First-principles data

r2SCAN+rVV10 run on clean AlAs(001)-c(4×4)β surface, neutral Ga atom on Al's site, surface supercell of 1.28 nm² (remark: this method missed its lab check) finished: segregation energy from the ninth to the third atomic layer (negative if favourable) = -0.10 eV, ΔE_seg, 9th → 5th atomic layer (< 0 if favourable) = -0.01 eV, energy change on moving the solute from the ninth to the seventh atomic layer (negative if favourable) = 0.00 eV